Computed values

At the LAK on r2SCAN geometries level, an O atom (bonded to 1 In and 2 Ga at 1.83 to 2.06 Å) in low-density amorphous structure of InGaZnO₄ at 5.24 grams per cubic centimetre (quenched structure 2, no defects) (remark: such values missed their lab check; a learned potential made the glass) shows a quadrupole coupling C_Q of ¹⁷O of 4.44 MHz. According to PBEsol ΔSCF on r2SCAN+rVV10 geometries, a C atom (bonded to H and 2 N) of intact adsorbed imidazole on SiO₂ (amorphous, 4.1 surface F per nm²) (coverage = 0.69/nm2) (remark: not checked against measurements; one small patch, and a learned potential made the glass; the surface is metastable, as it has a lower form) has a core-level C 1s binding-energy shift (relative to C bonded to H and 2 N in gaseous imidazole) of 1.31 eV.